Pb4 S5 Sn1 in C2/m by HISS+SOC (remark: doubtful) => electron effective mass m* 0.08 m0
Mg1 O6 V2 in C2/c, In-for-Mg substitution, 1 out of 4 by r²SCAN => net spin magnetic moment per cell 1 μ_B, largest single-site spin moment (m_max) 0.196 μ_B
Zr2TiSnTe8 in P2/m by r2SCAN+SOC => mean density of states in a window of roughly ±0.4 eV centred on EF 0.361 states/eV per atom
Ni1 O3 Sr1 in P6₃mc, (101̄0) face, 13.9 Å thick by LDA+U => ionization energy 4.29 eV